{"formula": "low-density a-InGaZnO4 (ρ = 4.75 g/cm³)", "case": "Zn atom (neighbours O at 1.85, 1.89 and 1.90 Å; nearest metal Ga at 2.88 Å; 2.46 Å from the defect) at an O vacancy (charge +2; the missing O was bonded to 1 In, 1 Ga and 1 Zn; nearest metals In at 2.4 Å, Zn at 2.5 Å, Ga at 3.0 Å, Ga at 3.4 Å and Zn at 3.8 Å)", "xc": "r²SCAN", "remark": "not checked against measurements; a learned potential made the glass; includes a lasting rearrangement of the glass; without the cell's charged background, about 0.2 eV higher per unit of positive charge; with the core hole its sign may differ", "initial-state ΔBE(Zn 1s) vs. the Zn mean in the defect-free film [eV]": 0.10, "initial-state Zn 1s core-level binding energy shift relative to the same atom in the defect-free structure [eV]": 0.62}